First-principles data

Compound  Space group  Case  Theory  Remark  Substitutional energy [eV]
ordered MgGe0.5Si0.5O3  R3, #146  Ga(Mg) defect (site 2 of 2), 1 out of 8  DFT-PBE  doubtful: it includes the strain energy of another functional's geometry  4.6
molybdenum mononitride (MoN)  P63/mmc, #194  Nb(Mo) defect (site 2 of 2), 1 out of 16  DFT-PBEsol  doubtful: it includes the strain energy of another functional's geometry  -1.4
ordered Zr0.5Ti0.5SSe  P3m1, #156  Br(S) defect (next to 3 Ti), 1 out of 8  r2SCAN+D3(BJ)  -  -0.2
MgCdZn2O4  Amm2  Ag substituting for Cd, 1 in 4  DFT-PBEsol  -  2.5
ordered W0.25Mo0.75N  Cm, #8  Zr(W) defect (site 1 of 2), 1 out of 4  DFT-PBEsol  -  -2.1
strontium nitride chloride (Sr2NCl)  R-3m, #166  In(Sr) defect, 1 out of 14  DFT-PBEsol  doubtful: it includes the strain energy of another functional's geometry  2.0
PtPdSi2  Pmc21  As substituting for Si (next to 4 Pd, 2 Pt and 2 Si), 1 in 16  r2SCAN+D3(BJ)-ATM  doubtful: it includes the strain energy of another functional's geometry  0.9
SnGe2Si5  P3m1  Al substituting for Ge (next to 1 Ge and 3 Si), 1 in 8  TPSS  doubtful: it includes the strain energy of another functional's geometry  0.1
Ge5Si  P3m1, #156  Ga(Si) defect, 1 out of 4  DFT (LDA)  -  0.1
rutile iridium oxide  -  Ga(Ir) defect, 1 out of 8  vdW-DF-C09  doubtful: it includes the strain energy of another functional's geometry  -2.4
MnSe  R-3m  I substituting for Se, 1 in 14  MACE-MPA-0 (machine-learned potential)  -  1.0
ordered Al0.75Ga0.25N  Pm-3m, #221  Mg(Ga) defect, 1 out of 4  DFT-PBE  doubtful: it includes the strain energy of another functional's geometry  -0.5